Formula & Space group & Case & Method & Remark & Result \\
\hline
the aqueous equilibrium [WO4]²⁻ + C4H6O6 ⇌ [WO2(C4H3O6)(OH)(H2O)]²⁻ & - & ligand, in any protonation state: L-tartrate & DLPNO-CCSD(T)/CBS//B3LYP-D4 plus ωB97M-V/SMD solvation with no outer waters & not checked against measurements, and ωB97M-V/SMD's mean absolute error on binding constants is 8.1 log units & log10 of the equilibrium constant at 25 °C 12.2 \\
interstitial O near the a-Al$_{2}$O$_{3}$/a-InGaZnO$_{4}$ interface & - & 3.9 Å into the amorphous InGaZnO4 from interface 1, bonded to 1 Ga + 2 O at charge +2, bonded to 1 Ga + 2 In at charge -2 & TASK & one site in one model; its depth differs with its charge; the same calculation in HSE06 missed its lab check & effective correlation energy U (charge +1) 0.69 eV; effective correlation energy U (charge 0) 0.54 eV \\
low-density a-InGaZnO$_{4}$ (ρ = 5.24 g/cm³) & - & Zn atom (bonded to 4 O at 1.91 to 2.04 Å), defect-free, melt-quenched sample 7 & r2SCAN with semicore states & such values missed their lab check; a learned potential made the glass & quadrupole coupling C_Q of ⁶⁷Zn 20.8 MHz \\
Σ3 (111) symmetric tilt grain boundary about the [1-10] axis in CsCl-type NiAl, with S substituting for Al & - & 7.04 solute atoms/nm² & r2SCAN + Landauer transport & this method missed its lab check on pure metals' clean boundaries; the solute changed the boundary's structure; may not be converged & specific resistance added to the clean boundary's 1.07 fΩ m²; specific resistance 1.77 fΩ m²; mean electron reflection probability 65.7 %; Landauer conductance per area 0.3705 ×10¹⁵ S/m² \\
α-cristobalite SiO2(101) with 4.9 single silanols per nm² & - & reaction O-H* + MoCl5 → O-MoCl4* + HCl, 1.63 nm² cell & rev-vdW-DF2//r2SCAN+rVV10 & r2SCAN+rVV10 missed its lab check on barriers; a higher saddle may lie on the way & transition-state energy (relative to the separated reactants) -0.82 eV \\
gallium mononitride (GaN) & - & Si$_{\mathrm{N}}$ center, net charge -1 e & r2SCAN meta-GGA & such values missed their lab check, which had only other elements & initial-state Ga 2p binding-energy shift from the perfect crystal (mean over 4 atoms 2.2 Å from the defect's centre) -0.64 eV; initial-state Ga 2p binding-energy shift from the perfect crystal (one atom 3.2 Å from the defect's centre) -0.25 eV \\
m-zirconium(IV) oxide & - & Si$_{\mathrm{Zr}}$ center, charge 0, atom: O with 1 Si at 1.64 Å and 2 Zr at 2.18 to 2.23 Å, 1.6 Å from the defect & r2SCAN ΔSCF & such values missed their lab check & core-level O 1s binding-energy shift (relative to the same site in the perfect crystal) 1.06 eV; core-level O 1s binding-energy shift (relative to the mean over O's sites in the perfect crystal) 0.84 eV; initial-state part of the O 1s shift (relative to the same site in the perfect crystal) 0.49 eV; final-state (screening) part of the O 1s shift (relative to the same site in the perfect crystal) 0.57 eV \\
clean GaSb(110) & - & reaction Be (adatom) + Ga (top layer) → Be (top layer) + Ga (adatom) (an adatom's exchange into the top layer), 1.58 nm² cell & rev-vdW-DF2//r2SCAN+rVV10 & not checked against measurements & activation barrier 0.11 eV; reverse barrier 0.85 eV \\
gas-phase reaction InF3(PH3) → InF3 + PH3 & - & - & r2SCAN-D4//PBE0-D3(BJ) & this method missed its lab check & bond dissociation enthalpy at 298 K 85.3 kJ/mol \\
gas-phase dissociation Si(O)MeF⁻ → SiOF + CH3⁻ & - & - & ωB97M-V//ωB97X-D3(BJ) & not checked against measurements & dissociation energy at 0 K 4.45 eV \\
orthorhombic titanium disilicide (TiSi$_{2}$) & #70 & free-standing [100] nanowire (d = 0.47 nm), with a the shortest axis and c the longest, 6 atoms per repeat, as Ti2Si4, in a competing spin state with moments of up to 0.34 μB that sum to 0.34 μB & PBEsol on rescaled r2SCAN geometries & partly reconstructed from the ideal cut & relative energy per 6-atom cell (above its spin state with moments of up to 1.07 μB that sum to 1.54 μB) 0.049 eV \\
gaseous (SiH2O)3 & - & name: cyclotrisiloxane & ωB97X-D3(BJ) & - & zero-point energy 1.885 eV \\
oxygen vacancy in amorphous indium–gallium–zinc oxide (In:Ga:Zn atomic ratio 3:1:1) & - & mean across samples, E$_{F}$ at CBM, reservoir ½O$_{2}$ & HISS & a learned potential made the glass; not checked against measurements & lowest formation energy plus long-range migration barrier (charge +2) 4.08 eV \\
2H-tungsten(IV) sulfide & - & Li$_{\mathrm{W}}$ center & DD-RSH-CAM & - & highest stable charge 0.00 e; lowest stable charge -2 e \\
amorphous Ga-Zn-O with Ga:Zn = 1:2 & - & Zn atom (neighbours O at 1.96, 1.98, 1.99 and 2.20 Å; nearest metal Zn at 2.87 Å; 1.9 Å from the defect) at an O vacancy (charge +1; the missing O was bonded to 1 Ga and 2 Zn; nearest metals Ga at 1.7 Å, Zn at 1.9 Å, Zn at 2.3 Å, Ga at 3.0 Å and Ga at 3.5 Å) & r2SCAN meta-GGA & a learned potential made the glass; this form is never the stable one in HSE06 & net s spin on the atom (in its PAW sphere) 0.020 electrons; net p spin on the atom (in its PAW sphere) 0.026 electrons; net d spin on the atom (in its PAW sphere) 0.012 electrons \\
rock salt Al0.67Sc0.33N with Y on 2.08% of the cation sites & - & stress-free, one quasi-random Al31Sc16YN48 cell & r2SCAN+rVV10 & not checked against measurements & lattice constant a 4.236 Å \\